First-principles data

We ran r2SCAN on the (001) surface of rock-salt PbSe (space group Fm-3m) (15.4 Å film) and found that its specific surface energy is 0.24 J m-2. We ran PET-OMat-S (machine-learned potential) on a (010)-oriented surface of orthorhombic MgN2Si (space group Pna2_1, #33) (9.7 Å film) and found that its specific surface energy is 1.95 J m-2. When a (10-11)-oriented surface of gray antimony (Sb) (14.4 Å film) is calculated with PBE, the specific surface energy is 0.31 J m-2. When the (111) surface of Ag (space group Fm-3m) (16.8 Å film) is calculated with MEAM (force field), the specific surface energy is 0.83 J m-2. As measured, Ag (Fm-3m) has a mean surface energy of 1.14 J/m² (crystal-vapour). When a (11-20)-oriented surface of AgAsBa (space group P6_3/mmc, #194) (9.0 Å film) is calculated with MACE-MPA-0 (machine-learned potential), the specific surface energy is 0.68 J m-2. When a (110)-oriented surface of Mo (space group Im-3m, #229) (8.9 Å film) is calculated with PBE+rVV10L (remark: doubtful: it includes the strain energy of another functional's geometry), the specific surface energy is 3.22 J m-2. In experiments on Mo (bcc, Im-3m), the mean surface energy is 2.2 J/m². We ran PBE on the (11-20) surface of Pb2CGe (space group R3m) (8.1 Å film) (remark: doubtful: it includes the strain energy of another functional's geometry) and found that its specific surface energy is -0.17 J m-2. When a (110)-oriented surface of ordered Sc0.5Al0.5N (space group P4/mmm, #123) (4.3 Å film) is calculated with PET-MAD-S 1.6+D3(BJ) (machine-learned potential), the specific surface energy is 1.57 J m-2. When the (100) surface of CaN2 (space group I4/mmm) (9.0 Å film) is calculated with PBE+D3, the specific surface energy is 0.85 J m-2. When the (100) surface of GaAl2N2As (space group I-4m2) (6.8 Å film) is calculated with LDA, the specific surface energy is 1.05 J m-2. When a (100)-oriented surface of HgTe (space group I-4m2, #119) (5.9 Å film) is calculated with r2SCAN+rVV10 (remark: doubtful: it includes the strain energy of another functional's geometry), the specific surface energy is 0.23 J m-2. We ran PET-OMAD-S (machine-learned potential) on a (10-10)-oriented surface of wurtzite AsGa (space group P6_3mc, #186) (6.9 Å film) and found that its specific surface energy is 0.56 J m-2. As measured, AsGa (F-43m) has a surface energy of 0.87 J/m² ((110) face, fracture energy, fracture experiments). We ran PBE on the (110) surface of Ge2N2O (space group Imm2) (11.8 Å film) and found that its specific surface energy is 1.49 J m-2. When a (001)-oriented surface of cubic GaMo4S8 (9.7 Å film) is calculated with LDA (remark: doubtful: it includes the strain energy of another functional's geometry), the specific surface energy is 0.73 J m-2. We ran PBE on a (100)-oriented surface of ordered ZrSi0.5Ge0.5 (space group Pmn2_1, #31) (11.5 Å film) (remark: doubtful: it includes the strain energy of another functional's geometry) and found that its specific surface energy is 1.65 J m-2. When the (001) surface of ZrTi4N5 (space group Immm) (7.6 Å film) is calculated with r2SCAN, the specific surface energy is 2.91 J m-2. When a (110)-oriented surface of AlAs3Ga2 (space group Cmc2_1, #36) (11.8 Å film) is calculated with r2SCAN, the specific surface energy is 0.69 J m-2. When a (11-20)-oriented surface of ordered PbS0.5Se0.5 (space group R-3m, #166) (8.5 Å film) is calculated with CHGNet 0.3.0 (machine-learned potential), the specific surface energy is 0.15 J m-2. When the (110) surface of RuIrGeSi (space group P4mm) (6.2 Å film) is calculated with SevenNet-0 (machine-learned potential), the specific surface energy is 1.11 J m-2. We ran SevenNet-l3i5 (machine-learned potential) on a (11-20)-oriented surface of CoIr (space group R-3m, #166) (5.3 Å film) (remark: not the ground state) and found that its specific surface energy is 3.48 J m-2. When the (100) surface of MnP-type NiSi (space group Pnma) (10.2 Å film) is calculated with AM05 (remark: doubtful: it includes the strain energy of another functional's geometry), the specific surface energy is 2.57 J m-2. When a (010)-oriented surface of beta-AlNaO2 (10.6 Å film) is calculated with AM05 (remark: doubtful: it includes the strain energy of another functional's geometry), the specific surface energy is 1.48 J m-2. When the (101) surface of ScMo2Ga4 (space group I4/mmm) (12.3 Å film) is calculated with PBEsol, the specific surface energy is 1.58 J m-2. We ran SevenNet-l3i5 (machine-learned potential) on a (101)-oriented surface of La2O2Te (space group I4/mmm, #139) (7.9 Å film) and found that its specific surface energy is 0.65 J m-2. We ran PBEsol on the (101) surface of MgHg2 (space group I4/mmm) (10.5 Å film) and found that its specific surface energy is 0.68 J m-2. When the (100) surface of CaMnBi2 (space group P4/nmm) (6.8 Å film) is calculated with r2SCAN (remark: not the ground state; doubtful: it includes the strain energy of another functional's geometry), the specific surface energy is 0.76 J m-2. We ran PBEsol on a (010)-oriented surface of C3MoSi2 (space group Imm2, #44) (19.2 Å film) and found that its specific surface energy is 1.72 J m-2. We ran PBEsol+D3 on a (10-10)-oriented surface of wurtzite AlP (space group P6_3mc, #186) (10.0 Å film) (remark: doubtful: it includes the strain energy of another functional's geometry) and found that its specific surface energy is 1.02 J m-2. When the (001) surface of rock-salt TiN (space group Fm-3m) (16.8 Å film) is calculated with PET-MAD-S 1.6 (machine-learned potential), the specific surface energy is 1.30 J m-2. We ran PET-OMAD-S (machine-learned potential) on a (001)-oriented surface of Hf2N3Nb (space group Cmcm, #63) (4.5 Å film) and found that its specific surface energy is 1.21 J m-2. We ran r2SCAN on the (0001) surface of Lu (space group P63/mmc) (10.9 Å film) (remark: doubtful: it includes the strain energy of another functional's geometry) and found that its specific surface energy is 1.28 J m-2. When the (11-20) surface of GaAlAsSb (space group R3m) (6.3 Å film) is calculated with rSCAN (remark: doubtful: it includes the strain energy of another functional's geometry), the specific surface energy is 0.64 J m-2.